Simulation summary

An O atom (bonded to 2 In and 1 Ga; 2.85 Å from the defect) at an O vacancy holding two H (charge +2; as one H on metal and a hydroxyl; the missing O was bonded to 1 In, 1 Ga and 1 Zn; nearest metals Ga at 1.8 Å, In at 2.4 Å, Zn at 2.5 Å, Zn at 3.0 Å and Ga at 3.6 Å) in InGaZnO4 in the amorphous state was studied in r2SCAN meta-GGA (remark: such values missed their lab check; a learned potential made the glass), where its ¹⁷O quadrupolar coupling constant C_Q equals 4.49 MHz and its EFG tensor asymmetry equals 0.17.